## zinc blende GeSi in F-43m, Y_Si center
r²SCAN with HSE06 band edges results
remark: not converged with the cell's size; a charge may not be stable; such peaks were too low in GaN; this method missed its lab check on levels
emission peak energy for radiative electron capture in charge state 0: 0.41 eV

## anatase titanium dioxide, N_i center
r²SCAN with HSE06 band edges results
remark: a lower state may be missing; such peaks were too low in GaN
photoluminescence peak energy for radiative recombination of a valence-band hole with the defect in charge state -1: 0.90 eV

## α-silicon nitride in P31c, Sb_Si center, 6c Wyckoff site, 4 N neighbors, mean distance 1.74 Å
r²SCAN with HSE06 band edges results
remark: such peaks were too low in GaN; this method missed its lab check on levels
emission peak energy for radiative electron capture in charge state 0: 1.39 eV

## HZO (HfZrO4) in P-1, Zn_i center, ordered alloy
r²SCAN with HSE06 band edges results
remark: a lower state may be missing; such peaks were too low in GaN
photoluminescence peak energy for radiative recombination of a valence-band hole with the defect in charge state 0: 2.76 eV

## diamond cubic silicon in Fd-3m, Co_i center
r²SCAN with HSE06 band edges results
remark: a lower state may be missing; such peaks were too low in GaN
photoluminescence peak energy for radiative recombination of a valence-band hole with the defect in charge state 0: 0.70 eV

## rock salt magnesium oxide, Rh_Mg center
r²SCAN with HSE06 band edges results
remark: such peaks were too low in GaN
photoluminescence peak energy for radiative recombination of a valence-band hole with the defect in charge state 0: 2.36 eV

## cubic Sc2O3 in Ia-3, Mg on Sc's site, on the 24d site with 6 O neighbours at a mean 2.12 Å
r²SCAN with HSE06 band edges + a polaron self-interaction correction results
remark: a charge may not be stable; such peaks were too low in GaN; this method missed its lab check on levels
emission peak energy for radiative electron capture in charge state 0: 3.50 eV

## B3 aluminum arsenide, Ta_Al center
r²SCAN with HSE06 band edges results
remark: such peaks were too low in GaN
photoluminescence peak energy for radiative recombination of a valence-band hole with the defect in charge state 0: 0.91 eV

## ferroelectric lithium tantalate in R3c, Ti_i center
r²SCAN with HSE06 band edges results
remark: a lower state may be missing; the guest may have taken a host atom's site; such peaks were too low in GaN
photoluminescence peak energy for radiative recombination of a valence-band hole with the defect in charge state +3: 2.85 eV

## bixbyite In2O3 in Ia-3, interstitial Ti
r²SCAN with HSE06 band edges + a polaron self-interaction correction results
remark: a lower state may be missing; an unsure finite-size correction; such peaks were too low in GaN
photoluminescence peak energy for radiative recombination of a valence-band hole with the defect in charge state +3: 0.75 eV

## alpha-alumina in R-3c, K_i center
r²SCAN with HSE06 band edges + a polaron self-interaction correction results
remark: a lower state may be missing; such peaks were too low in GaN
photoluminescence peak energy for radiative recombination of a valence-band hole with the defect in charge state 0: 5.06 eV

## polar orthorhombic hafnium oxide in Pca21, Cd_Hf center
r²SCAN with HSE06 band edges + a polaron self-interaction correction results
remark: a charge may not be stable; such peaks were too low in GaN
emission peak energy for radiative electron capture in charge state -1: 3.87 eV

## wurtzite gallium nitride, Pt_Ga center
r²SCAN with HSE06 band edges results
remark: such peaks were too low in GaN
emission peak energy for radiative electron capture in charge state +1: 1.57 eV

## monoclinic arsenic triselenide in P21/c, In_As center, 4e site, 3-fold Se coordination, ⟨d⟩ = 2.42 Å
r²SCAN+rVV10 with HSE06 band edges results
remark: a lower state may be missing; a charge may not be stable; such peaks were too low in GaN
photoluminescence peak energy for radiative recombination of a valence-band hole with the defect in charge state -1: 1.27 eV

## FeSi-type ruthenium monosilicide in P213, F_Si center
r²SCAN with HSE06 band edges results
remark: an unsure finite-size correction; a charge may not be stable; such peaks were too low in GaN; this method missed its lab check on levels
photoluminescence peak energy for radiative recombination of a valence-band hole with the defect in charge state 0: 0.36 eV

## indium aluminum nitride (InAl7N8) in Cm, Ar_i center, ordered alloy
r²SCAN with HSE06 band edges results
remark: the carriers may be the host's own; a lower state may be missing; such peaks were too low in GaN
emission peak energy for radiative electron capture in charge state +1: 1.52 eV

## B-tantalum pentoxide, F_O center, Wyckoff position 8f, coordinated by 2 Ta at 1.92 Å on average
r²SCAN with HSE06 band edges + a polaron self-interaction correction results
remark: such peaks were too low in GaN; this method missed its lab check on levels
photoluminescence peak energy for radiative recombination of a valence-band hole with the defect in charge state 0: 3.66 eV

## carbon (C) in Fd-3m, Fe_C center
r²SCAN with HSE06 band edges results
remark: such peaks were too low in GaN; this method missed its lab check on levels
photoluminescence peak energy for radiative recombination of a valence-band hole with the defect in charge state -1: 3.95 eV

## ZrO2 in Pca21, interstitial F
r²SCAN with HSE06 band edges results
remark: a lower state may be missing; such peaks were too low in GaN
emission peak energy for radiative electron capture in charge state 0: 2.55 eV

## zinc-blende GaAs in F-43m, Ta on Ga's site
r²SCAN with HSE06 band edges results
remark: such peaks were too low in GaN
emission peak energy for radiative electron capture in charge state +1: 0.70 eV

## alpha-aluminum fluoride in R-3c, Zr_Al center
r²SCAN with HSE06 band edges results
remark: such peaks were too low in GaN; this method missed its lab check on levels
photoluminescence peak energy for radiative recombination of a valence-band hole with the defect in charge state 0: 6.11 eV

## 4H-SiC in P63mc, interstitial Ar
r²SCAN with HSE06 band edges results
remark: the carriers may be the host's own; a lower state may be missing; such peaks were too low in GaN
photoluminescence peak energy for radiative recombination of a valence-band hole with the defect in charge state 0: 1.13 eV

## cuprite (cuprous oxide), Ga_Cu center
r²SCAN with HSE06 band edges results
remark: such peaks were too low in GaN
emission peak energy for radiative electron capture in charge state +1: 1.04 eV

## wurtzite CdSe in P63mc, Ru on Cd's site
r²SCAN+rVV10 with HSE06 band edges results
remark: such peaks were too low in GaN
emission peak energy for radiative electron capture in charge state +2: 0.72 eV